Calculated properties

PET-OMAD-S (machine-learned potential) predicts that tetragonal SrHfSb2Se2 in P4mm, #99 has a ΔEf of -1.0 eV atom⁻¹.